DFT results

Crystal & Symmetry & System & Functional & Remark & Surface energy [J/m2] \\
\hline
Mo-Pt compound MoPt₄ & I4/m & (100) surface plane, 15.5 Å thick film & HSE06 & doubtful: it includes the strain energy of another functional's geometry & 2.62 \\